{"formula": "Co6Cu", "sg": "R-3m", "case": "+2% biaxial strain in the (0001) plane, other dimensions held", "xc": "GGA-PBEsol", "mean density of states in a window of roughly ±0.2 eV centred on E_F [states/eV per atom]": 0.991, "spin polarization near E_F [%]": -67.95, "largest atomic spin magnetic moment [μB]": 1.694, "energy relative to the unstrained structure [meV atom⁻¹]": 14.23, "mean biaxial stress (tension positive) [GPa]": 10.01}
{"formula": "Ta2NbSi6", "sg": "C222", "case": "-1.6% biaxial strain in the (100) plane", "xc": "GGA-PBE", "mean density of states in a window of roughly ±0.2 eV centred on E_F [states/eV per atom]": 0.351, "energy relative to the unstrained structure [meV atom⁻¹]": 11.64, "mean biaxial stress (tension positive) [GPa]": -7.992}